Computed values

We ran transition-state theory on ωB97M-V//r²SCAN+rVV10 on tetrakis(dimethylamido)hafnium adsorbed on a full inhibitor layer of dichlorodimethylsilane (bound by SiMe2Cl2 + H* → SiC2H6Cl* + HCl; 3.3 per nm²), less one molecule per cell, on amorphous HfO2 surface with an OH density of 6.7 nm⁻² (1.19 nm² cell, gas at 10 Pa) (remark: not checked against measurements; one patch of a glass that a learned potential made; with estimated vibrations) and found that its log10(θ) at adsorption-desorption equilibrium for the intact molecule, 250 °C, reactions ignored is -7.6.
We ran transition-state theory on rev-vdW-DF2//r²SCAN+rVV10 on bis(1-dimethylamino-2-propoxo)copper adsorbed on clean (100) surface of TiN (1.78 nm² cell, gas at 10 Pa) (remark: not checked against measurements; the adsorbed molecule has a nearly broken bond) and found that its log10(θ) at adsorption-desorption equilibrium for the intact molecule, 250 °C, reactions ignored is 0.0.
When tetraisopropoxohafnium adsorbed on a full inhibitor layer of (dimethylamino)trimethylsilane (bound by SiMe3(NMe2) → SiC5H14N* + ½ H2; 1.9 per nm²) on Ru (0001), bare (1.57 nm² cell, gas at 10 Pa) is calculated with transition-state theory on rev-vdW-DF2//r²SCAN+rVV10 (remark: not checked against measurements; with estimated vibrations), the log10(θ) at adsorption-desorption equilibrium for the intact molecule, 250 °C, reactions ignored is -9.7.
When (cyclopentadienyl)tris(dimethylamido)hafnium adsorbed on a full inhibitor layer of aniline (bound by aniline → C6H6N* + ½ H2; 2.7 per nm²) on W (110), bare (1.48 nm² cell, gas at 10 Pa) is calculated with transition-state theory on rev-vdW-DF2//r²SCAN+rVV10 (remark: not checked against measurements; with estimated vibrations), the log10(θ) at adsorption-desorption equilibrium for the intact molecule, 250 °C, reactions ignored is -8.2.